Calculated properties

formula	space group	theory	E_form [eV per atom]
MnRuAs	P4/nmm, No. 129	r2SCAN meta-GGA	-0.35
TbAlGeTe	P3m1, No. 156	r2SCAN meta-GGA	-0.88